Calculated properties

Calculations on In2Zr8N9 (R-3m, no. 166) with r2SCAN yield an E_form of -1.66 eV per atom.
With r2SCAN, we obtain for NaCd2GaTe4 (Pmn2_1, no. 31) a total magnetic moment per atom of 0.00 μB per atom.
With r²SCAN+rVV10, we obtain for La3SiTe2 (I4/mmm, no. 139) a computed E_gap of 0.00 eV.
With HSE06, we obtain for In4GeTe4 (I-43m, no. 217) a computed minimum vertical gap between the valence and conduction bands of 1.54 eV.
Calculations on SnAs3 (R-3m, no. 166) with r²SCAN+rVV10 yield a rigidity modulus of 27 GPa and a Young's modulus of 67 GPa.
Calculations on Te24O49 (P1, no. 1) with r²SCAN+rVV10 yield a computed E_gap of 3.09 eV.
With r2SCAN, we obtain for VRu8Si7 (Pm-3m) an E_form of -0.63 eV per atom.
Calculations on BaLaRhTiO6 (P2_1/m, no. 11) with r2SCAN yield an E_form of -2.92 eV per atom.
With r²SCAN+rVV10, we obtain for B8 magnesium telluride a B0 of 52 GPa.
With r2SCAN, we obtain for Tl4Hf3O12 (P-1) an E_form of -2.15 eV per atom.
Calculations on Mg2Sc2Ti2O9 (P-3c1, no. 165) with HSE06 yield a total magnetic moment per atom of 0.00 μB per atom.
With r²SCAN+U, we obtain for NiSnF4 (P-1) a ρ of 5.24 g/cm³ and a decomposition energy (negative if stable) of 22 meV/atom.
With r2SCAN, we obtain for Ca2NiSi3 (Fmmm) a B0 of 77 GPa.
Calculations on tantalum ditelluride (TaTe2) (R3m, no. 160) with r²SCAN+rVV10 yield a largest local moment of 0.46 μ_B, a Js of 0.00 T and an energy gain of the FM state over the most stable alternative spin configuration of -13 meV per magnetic atom.
Calculations on KZn4P3 (Cmcm, no. 63) with r2SCAN yield a ρ of 4.29 g/cm³, a decomposition energy (negative if stable) of -14 meV/atom and a cohesive energy of 2.53 eV per atom.
With r2SCAN, we obtain for Cu17Au5Tl2 (I4/mmm, no. 139) a ρ of 11.83 g/cm³, a cohesive energy of 3.63 eV per atom and a DOS(EF) of 0.266 per eV per atom.
With r2SCAN, we obtain for the (011) facet of Ta2N3 (Cmcm, no. 63) a work function Φ of 4.44 eV.
With r2SCAN, we obtain for Ni6As5Te3 (P-3m1, no. 164) a rigidity modulus of 19 GPa and a Young's modulus of 49 GPa.
Calculations on BaCu2O4 (I4_1/a, no. 88) with r2SCAN yield an E_form of -1.40 eV per atom.
With r2SCAN, we obtain for Ag24Cd7O32 (I23, no. 197) a computed E_gap of 0.00 eV.
With r2SCAN, we obtain for half-Heusler MnNiSb (F-43m) a ρ of 7.65 g/cm³, a decomposition energy (negative if stable) of -120 meV/atom, a cohesive energy of 3.86 eV per atom and a DOS(EF) of 0.29 per eV per atom. Measurements on it find a density of 7530 kg/m³ (C1_b half-Heusler).
With HSE06, we obtain for Ba2Y2O5 (Pnma) a computed minimum vertical gap between the valence and conduction bands of 4.05 eV.
With HSE06+D3, we obtain for IrMo17S36 (Cm, no. 8) a ρ of 5.48 g/cm³ and a decomposition energy (negative if stable) of 68 meV/atom.
Calculations on Ti4SiN3 (P6_3/mmc, no. 194) with HSE06 yield a computed E_gap of 0.00 eV.